DFT results

Within r²SCAN+rVV10, Ba2IrAuN [P4/mmm, no. 123] is found to have a formation energy of -0.77 eV atom⁻¹.

Within WC, Nb5Mo3 [P4/mmm, no. 123] ((100) in-plane biaxial strain of +2%, no out-of-plane cell relaxation) is found to have a theoretical band gap Eg of 0.00 eV.

Within r²SCAN+D3(BJ), Si2Sb2Te3Se3 [P1] is found to have a formation energy of -0.25 eV atom⁻¹.

Within hybrid DFT (HSE06), MnPd2In [Fm-3m, no. 225] (under 10 GPa) is found to have a cell volume per atom of 15.5 Å^3/atom.

Within DFT (PBEsol), ScAlPAs [R3m, no. 160] (-1% (11-20) biaxial strain) is found to have a strain energy of 1.529 meV per atom and a mean in-plane stress σ∥ (positive = tensile) of -1.000 GPa.

Within hybrid DFT (HSE06), YSc3O8 [Cm] is found to have a theoretical Eg (direct) of 5.571 eV.

Ta5Pt [Cmmm] was studied in DFT (PBEsol), where its min. optical phonon freq. at Γ (imag. as negative) equals 84.33 1/cm.

Within TM, LaAu2ZnAl2 [P-3m1, no. 164] is found to have a DOS near EF (about ±0.2 eV) of 0.504 states/eV per atom.

Within vdW-DF2, CaS3 [Aea2, no. 41] (-2.25% (001) biaxial strain) is found to have a cell volume per atom of 23.5 Å^3/atom.

Hf2ZrRh [P4/mmm, no. 123] (-1.6% axial strain in the [110] direction) was studied in hybrid DFT (HSE06), where its theoretical band gap Eg equals 0.00 eV.

ZnMoO4 [P2_1/c, no. 14] (-1% (001) biaxial strain) was studied in DFT (r2SCAN), where its theoretical Eg (direct) equals 4.628 eV. In the lab, unstrained ZnMoO4 (wolframite, P2/c) shows a band gap of 3.22 eV.

Within DFT (r2SCAN), AgCuAl2Te4 [I-4, no. 82] (+2% (100) biaxial strain) (remark: without LO-TO splitting) is found to have a highest-frequency Γ mode without LO–TO splitting of 315 1/cm.

Within PET-MAD-S 1.6 (machine-learned potential), Ra2Fe4AsP3 [Amm2, no. 38] is found to have a B0 of 76 GPa.

CuHg2GaTeS3 [Cm] was studied in DFT (PBEsol), where its aggregate shear-wave velocity VS equals 1.781 km s⁻¹ and its Debye temperature (elastic) equals 207.9 K.

Within DFT (r2SCAN), BeZn4SeTe4 [Imm2] (+0.5% biaxial strain in the (100) plane) is found to have a cell volume per atom of 26.3 Å^3/atom.

Cu2HgSiSTe2Se [Cm, no. 8] (under +3.6% shear between [001] and [010]) was studied in DFT (r2SCAN) (remark: without LO-TO splitting), where its highest-frequency Γ mode without LO–TO splitting equals 469 1/cm.

Within hybrid DFT (HSE06), Ba2CuAl [R3m] is found to have a formation energy of -0.13 eV atom⁻¹.

Within v2-sregTM, MnPt8 [I4/mmm, no. 139] is found to have a DOS near EF (about ±0.2 eV) of 1.106 states/eV per atom, a spin polarization P close to the Fermi level of 21.88 % and a largest local magnetic moment (spin contribution) of 3.798 μB.

Within DFT (PBEsol), Zn5In2S8 [I-4m2, no. 119] is found to have a cell volume per atom of 21.1 Å^3/atom.

Within DFT (PBEsol), Ti3Mn2Ru [P4/mmm, no. 123] is found to have a length of lattice vector a of 2.981 Å, a c of 8.932 Å, a density ρ of 7.417 g/cc, a mean nearest-neighbor separation of 2.570 Å and an average nearest-neighbor distance around Ru (CN = 8) of 2.619 Å.

Within DFT (r2SCAN), BaCaSi4 [C222_1, no. 20] is found to have a DOS near EF (about ±0.4 eV) of 0.170 states/eV per atom, a highest phonon frequency at q = 0 for the cell used in the calculation of 424.9 1/cm and an energy of mixing ΔE_mix (reference states: BaSi2 and CaSi2, both in space group P4332) of 11.47 meV per atom.

Within DFT (LDA), B2 RuAl [Pm-3m] is found to have a B0 of 233 GPa. Experimentally, RuAl (Pm-3m) has a bulk modulus of 208 GPa.

Within PBEsol+D3(BJ), BeCd4SeTe4 [R3m, no. 160] is found to have a reciprocal of the direction-averaged inverse hole effective mass of 0.185 m_e.

Within DFT (PBEsol), CrB-type YSi [Cmcm] is found to have a cell volume per atom of 21.1 Å^3/atom.